* bare Co(0001), surface Co atom (bonded to 9 Co, and to O and C of the adsorbate; level with the adsorbate-free surface's top heavy atom; one of 2 alike) beside reacted Mo(CO)6 (split into C5MoO5 (on Co) and CO (on Co)), coverage 1.19 per nm²: PBEsol ΔSCF on r2SCAN+rVV10 geometries (remark: its lab check passed, but had no case like this; other products may be lower; about the mean of a spin-split line) XPS chemical shift of Co 2p3/2 from the substrate component -0.16 eV